| crystal | symmetry | case | functional | remark | result |
|---|---|---|---|---|---|
| gaseous GeHMeCl | - | name: chlorohydrido(methyl)germanium | binary-encounter-Bethe (BEB) theory on Hartree-Fock orbitals with an ωB97M-V threshold | this method missed its lab check | peak value of the total electron ionisation cross-section Q_ion 9.96 Å² |
| 4H-SiC | - | S-on-Si substitution (S_Si), 4H polytype, charge +2, C3v symmetry, atom: the defect's S, with 4 C as neighbours | r2SCAN | - | largest wavenumber from the one-atom partial Hessian (rest of the lattice frozen) 486 cm-1; ν̃_E (intermediate-stiffness axis, all other atoms fixed) 484 cm-1; Einstein-oscillator wavenumber ν̃_E for one atom vibrating along its axis of smallest force constant in an otherwise rigid lattice 482 cm-1 |
| threefold-coordinated Si with two O and one Si neighbours and an unpaired dangling bond, near the SiO2/Si(111) interface | - | 1.4 Å into the amorphous SiO2 from interface 1, total charge -1, reaction: Si-H + H in a bond of the channel → bare Si + H2 | HISS | one path at one site in one model; the bonds that change differ from those named; a lower spin state wasn't relaxed; the same calculation in HSE06 missed its lab check | energy of the initial state relative to the neutral dangling bond alone, H2 in the gas and an electron at the conduction edge of Si -0.79 eV; energy of the transition state relative to the neutral dangling bond alone, H2 in the gas and an electron at the conduction edge of Si 1.15 eV; energy of the final state relative to the neutral dangling bond alone, H2 in the gas and an electron at the conduction edge of Si 0.74 eV |
| low quartz (SiO2) | - | N–Zr complex (N_O–Zr_Si), charge +2, spin 1/2, about C1 symmetry, nucleus: Zr with 6 O at 1.87 to 2.89 Å and 1 N at 2.17 Å, part of the defect, 2.17 Å from the atom with the most spin | HSE06 | the isotropic part is numerically unsure by about 3 MHz; the isotropic part lacks core polarization | ⁹¹Zr Fermi contact term A_iso 17.1 MHz |
| gas-phase dissociative ionization e⁻ + W(CO)5(thf) → W(CO)4(thf)⁺ + CO + 2 e⁻ | - | thf: tetrahydrofuran | PBE0-D3(BJ)//ωB97X-D3(BJ) | not checked against measurements | thermochemical threshold at 0 K 8.87 eV |
| transition state of the gas-phase ligand exchange SiH2(CH3)(N(CH3)2) + BH3 → SiH3N(CH3)2 + BH2CH3 | - | singlet PES | ωB97X-D3(BJ) | - | d(Si–C) of the breaking bond 1.98 angstrom; MBO(Si–C) for the breaking bond 0.74; d(B–H) of the breaking bond 1.22 angstrom; MBO(B–H) for the breaking bond 0.73; Si···H separation in the nascent bond 1.98 angstrom; Mayer bond order of the forming Si-H bond 0.22 |
| oxidation by aqueous Cl2 of the Si–Si bond in silicon modeled as a Si(SiH3)(OH)2–SiH3 cluster | - | one-step oxidation pathway at c_etchant = 1 M, model with 3 additional explicit H₂O | LC-ωPBE-D3(BJ)/SMD//B3LYP-D4 | this method missed its lab check | Gibbs free energy of the reactant complex relative to the separated reactants at 25 °C 13.0 kJ/mol; TS free energy vs. isolated reactants (2 new Si-Cl bonds, Si-Si and Cl-Cl cleaved) at 25 °C 79.5 kJ/mol; ΔG_PC relative to isolated reactants (T = 25 °C) -410.6 kJ/mol |
| amorphous InGaO_x (In/Ga = 1/2) | - | O atom (bonded to 1 In and 3 Ga at 1.88 to 2.53 Å), melt-quench model no. 8, without defects | HSE06 on r2SCAN geometries | such values missed their lab check; a learned potential made the glass | ¹⁷O quadrupolar coupling constant C_Q 3.62 MHz |
| molybdenite (MoS2) | P6_3/mmc, No. 194 | F–O complex (F_S–O_S), 2H polytype, lattice fixed to experiment, defect charge 0, point group Cs | RPBE | - | mean O–Mo distance (defect O to 3 Mo neighbours) 2.051 angstrom; mean F–Mo distance (defect F to 2 Mo neighbours) 2.176 angstrom |
| GeO2 on Ge(001) (model 2) | - | Ge dangling bond (backed by three Ge) (charge 0; spin moment 1 μB; at the interface; nearest its centre are Ge at 0.0 Å, Ge at 2.5 Å and Ge at 2.5 Å) in a stack | PBEsol on HSE06 geometries | atoms' shifts narrowly missed their lab check; one small model of the interface | defect-induced initial-state O 1s CLS of a single atom at 4.2 Å from the centre of the defect -0.02 eV |
| gaseous CoH2F | - | name: fluorodihydridocobalt | binary-encounter-Bethe (BEB) theory on G0W0 levels//ωB97X-D3(BJ) | not checked against measurements; a ground state's spin is unsure; a species has a lower, rearranged form | peak value of the total electron ionisation cross-section Q_ion 6.17 Å²; electron energy at which the ionization cross section peaks 109 eV |
| N–O bond scission of NO* to N* + O* over the Al termination of Ni2Al3(10-11) | - | - | RPBE//rev-vdW-DF2 | - | activation energy from the adsorbed reactant 0.05 eV |
| amorphous In-Zn oxide (In:Zn = 1:2) | - | O atom (bonded to 1 In and 3 Zn; 3.16 Å from the defect) at an O vacancy (charge +2; the missing O was bonded to 5 Zn; nearest metals Zn at 2.0 Å, Zn at 2.1 Å, Zn at 2.1 Å, Zn at 2.5 Å and Zn at 2.5 Å) | r2SCAN | such values missed their lab check; a learned potential made the glass; includes a lasting rearrangement of the glass | ¹⁷O quadrupolar coupling constant C_Q 2.33 MHz; quadrupolar asymmetry parameter η_Q 0.85 |
| β-Si3N4 | - | Si–Si complex (Si_N–Si_N), q = -1, S = 1/2, 3-fold and 3-fold coordinated N sites with mean Si–N distances of 1.73 and 1.73 Å, approximate C1 symmetry | HSE06 | this charge is never the stable one | total spin-up minus spin-down population of the N atoms 0.39 electrons; total spin-up minus spin-down population of the Si atoms 0.61 electrons |
| zinc-blende BN | - | C–C complex (C_B–C_B), orthorhombic C_2v center, charge q = 0 | r2SCAN | - | average C–N distance over 3 neighbors for the second of the defect's two C atoms 1.472 angstrom; mean separation of one of the defect's two carbon atoms from 3 neighbouring nitrogen atoms 1.472 angstrom; net spin magnetic moment 0 μ_B |
| F solute at the Σ = 27 (115)[1-10] symmetrical tilt boundary in face-centred cubic Cu | - | 1.0 solutes per nm² of boundary | r2SCAN | this method missed its lab check; may depend on the cell's size | minimum segregation energy over all sites, relative to the most stable bulk Cu site (negative if bound) -0.38 eV |
| cleavage of adsorbed SiClI2 into adsorbed SiClI and one I adatom on the Si-terminated (021) face of TiSi2 in the C49 structure (lattice constants ordered a < c < b) | - | - | harmonic transition-state theory on RPBE//rev-vdW-DF2 | the surface itself rearranges; an adsorbate has partly split; further bonds break past the saddle | log₁₀ of the forward rate constant k_f (s⁻¹) at 200 °C 11.4; log₁₀ of the forward rate constant k_f (s⁻¹) at 300 °C 11.5; log₁₀ of the forward rate constant k_f (s⁻¹) at 400 °C 11.7 |
| F adsorbed on clean Au(111), coverage 3.4 nm⁻² | - | removal of one surface atom as AuF3(g), 0.87 nm² slab cell | RPBE//r2SCAN+rVV10 | not checked against measurements; an upper bound | ΔE_removal at the most favorable site found, with any ligands drawn from the surface 1.93 eV |
| reaction RhCp(CO)2* → RhCp(CO)* + CO* on Rh(111) precovered with 5.7 CO per nm² | - | slab cell with a surface area of 1.57 nm² | rev-vdW-DF2 | - | Rh-C separation at the saddle point for the dissociating bond 2.47 angstrom; imaginary frequency of the transition state (magnitude, rigid slab) 93 cm-1; net charge on the adsorbate at the saddle point (Bader partitioning) 0.33 e; ZPE difference between transition state and initial state 0.00 eV |
| Rh(cyclo[CCHCHCHCH]) adsorbed on Al/Rh-terminated RhAl(110) precovered with 3.0 Cl per nm² | - | slab cell with a surface area of 1.01 nm² | optB88-vdW//rev-vdW-DF2 | the same calculation in rev-vdW-DF2 missed its lab check on clean surfaces | formation energy (reference species: Rh(s), CH4(g), H2(g)) 5.98 eV |
| HfZrO4 | Pc | Si on Hf's site next to Ta on Hf's site, polar orthorhombic phase, Hf and Zr in alternate (001) planes, charge +1, C1 symmetry, local vibrational mode: the 3rd highest of 3 | r2SCAN | may lie within the host's longitudinal optical band | fractional contribution of the defect's silicon atom to the kinetic energy of the mode 0.37; squared amplitude of the normalised mass-weighted eigenvector on one O atom at a distance of 1.68 Å from the defect Si 0.26; squared amplitude of the normalised mass-weighted eigenvector on one O atom at a distance of 1.69 Å from the defect Si 0.13; squared amplitude of the normalised mass-weighted eigenvector on one O atom at a distance of 1.67 Å from the defect Si 0.05 |
| hexagonal AlTi2C | P6_3/mmc, No. 194 | Be-on-Ti substitution (Be_Ti) | optB86b-vdW on r2SCAN geometries | not checked against measurements | Be impurity formation energy, referenced to bulk Be and bulk Ti 2.80 eV |
| amorphous InZnO_x (In/Zn = 5/1) | - | In atom (bonded to 4 O; 3.56 Å from the defect) at an O vacancy holding two H (charge +2; as one H on metal and a hydroxyl; the missing O was bonded to 2 In and 1 Zn; nearest metals Zn at 1.8 Å, In at 2.2 Å, In at 2.5 Å, In at 3.4 Å and In at 3.4 Å) | r2SCAN | such values missed their lab check, which had only other elements; a learned potential made the glass | ¹¹⁵In NQCC (C_Q) -406 MHz; quadrupolar asymmetry parameter η_Q 0.70 |
| gas-phase reaction Co(OAc)2 → Co(OAc) + OAc | - | - | a collision-limit estimate on CCSD(T)//PBE0-D3(BJ) | not checked against measurements; the program warned about an electronic state | log10 k_∞ (s⁻¹), upper bound, 200 °C -37.7; log10 k_∞ (s⁻¹), upper bound, 300 °C -27.7; log10 k_∞ (s⁻¹), upper bound, 400 °C -20.7 |
| the aqueous cleavage of the Si-O bond of Si(OSiH3)2F-OSiH3 (a cluster model of SiO2) by F⁻ | - | 3 further explicit waters, etchant at 1 mol/L, associative path | DLPNO-CCSD(T)/CBS//B3LYP-D4 plus ωB97M-V/SMD solvation | this method missed its lab check; the change with temperature is unreliable; rough, as its top isn't a saddle | log10 of the per-bond transition state theory rate in s⁻¹ at 80 °C in 1 M etchant -0.6 |
| Si(100)-2×1 with the dangling bond of every dimer atom saturated by one H | - | etch step (*Si)2(*SiH)SiH + H(g) → (*Si)(*SiH)SiH2 + *Si• (H• breaking the Si-Si back bond; biaxially strained by -2%), A_cell = 1.14 nm² | r2SCAN+rVV10 | its k-points omit Γ, so the gap may be too wide | vacuum-referenced highest occupied eigenvalue of the slab prior to the step -5.05 eV; vacuum-aligned LUMO level of the starting slab -3.39 eV |
| pristine (001) facet of m-HfO2 | - | surface Hf atom (bonded to 5 O, and to N of the adsorbate; 0.8 Å below the adsorbate-free surface's top heavy atom) beside reacted SiH(NMe2)3 (split into C4H13N2Si (on Hf and O) and C2H6N (on Hf)), areal coverage of 0.95 per square nanometer | r2SCAN+rVV10 | the surface is metastable, as it has a lower form; other products may be lower | shortest Hf–O bond 2.02 angstrom; longest Hf-O bond distance 2.25 angstrom; surface–adsorbate Hf–N bond length 2.39 angstrom |
| amorphous 5:1:3 indium-gallium-zinc oxide | - | Zn atom (bonded to 4 O; 3.39 Å from the defect) at an O vacancy holding one H (charge -1; as H on metal; the missing O was bonded to 1 In, 1 Ga and 1 Zn; nearest metals Zn at 1.5 Å, In at 2.1 Å, Ga at 2.5 Å, Zn at 3.3 Å and Zn at 3.4 Å) | r2SCAN | such values missed their lab check; a learned potential made the glass; it may ionize in a larger cell; metals trap two of the electrons, and in HSE06 such forms are almost never as stable as charge +1; the sign means little, as η is near 1 | ⁶⁷Zn C_Q -20.7 MHz; quadrupolar asymmetry parameter η_Q 0.95 |
| amorphous In-Zn oxide (In:Zn = 1:1) | - | Zn atom (bonded to 3 O and 1 H; to 4 O without the defect; 1.65 Å from the defect) at interstitial H (charge -1; as H on metal; nearest metals Zn at 1.6 Å, Zn at 1.7 Å, In at 3.3 Å, Zn at 3.5 Å and In at 3.6 Å) | r2SCAN | not checked against measurements; a learned potential made the glass; usually not the lowest form at this charge; without the cell's charged background, about 0.2 eV higher per unit of positive charge; with the core hole its sign may differ | Zn 1s BE shift (initial state only) vs. mean Zn BE of the defect-free film 0.47 eV; change in the atom's initial-state Zn 1s binding energy on introducing the defect 0.35 eV |
| N2H4 adsorbed on fluorinated bixbyite In2O3(111) with 3.4 bridging F per nm² | - | coverage 0.56 × 10¹⁴ cm⁻², molecular state | r2SCAN+rVV10 | not checked against measurements | adsorption energy (negative if bound) -1.73 eV |
| SiH3CH3 adsorbed on Si-terminated MnP-type RhSi(011) (axes b < a < c) precovered with 4.4 CH2CHCH2 per nm² | - | slab cell with a surface area of 1.58 nm² | rev-vdW-DF2 | - | Bader charge on the adsorbate (net) 0.00 e; ΔWF on adsorption -0.03 eV; harmonic ν_max of the adsorbate 3026 cm-1 |
| protonolysis reaction CuI(g) + H2O2(g) → Cu(OOH)(g) + HI(g) | - | - | ωB97M-V//ωB97X-D3(BJ) | this method missed its lab check on transition metals' reaction enthalpies | ΔH_rxn at 298 K 157.4 kJ/mol; Gibbs free energy of the products relative to the reactants at 100 °C and 1 bar 154.4 kJ/mol; Gibbs free energy of the products relative to the reactants at 200 °C and 1 bar 153.4 kJ/mol; Gibbs free energy of the products relative to the reactants at 300 °C and 1 bar 152.3 kJ/mol; Gibbs free energy of the products relative to the reactants at 400 °C and 1 bar 151.1 kJ/mol |